Simulation summary

crystal, space group, case, functional, AMSET peak σS² along the most favourable axis divided by σS² along the least favourable axis at equal n-type doping and 300 K, maximum figure of merit zT under electron doping at 300 K using an assumed lattice thermal conductivity, electron DP constant [eV], clamped-ion permittivity ε∞ used for AMSET transport calculations
AlNa3As2, Ibam, "temperature: 300, carriers: electrons, doping: 19", r²SCAN, 1.9, 0.23, 2.9, 6.4